- Si, In–O defect pair (In_Si–Oᵢ), charge 0, spin 1/2, about Cs symmetry, nucleus: Si with 4 Si at 2.35 to 2.37 Å, 3.73 Å from the atom with the most spin, mean of 2 alike: DFT-HSE06 net spin within the atom's Voronoi cell 0.031 electrons, integrated s spin density inside the atomic PAW sphere 0.002 electrons, spin-up minus spin-down p occupation in the atom's PAW sphere 0.013 electrons, d contribution to the site's PAW-sphere spin magnetisation 0.001 electrons